| Formula | Space group | System | Theory | Work function (of the face with Cu) [eV] |
|---|---|---|---|---|
| nickel monoaluminide | Pm3̄m | (110) cleavage through a layer of substitutional Cu on Ni sites, areal density of Cu 2.16 per nm² (1 every 4 planar primitive cells), neutral cell, cleaved between layers 2.02 Å apart with Ni and Al outermost on each face, Cu on the surface after separation and relaxation | r²SCAN | 4.85 |